Simulation summary

According to AM05, Mo2W2Si7Ge (I4mm) (pressurized to 4.5 GPa) has a density of states within about 0.4 eV of the Fermi level of 0.128 states/eV per atom.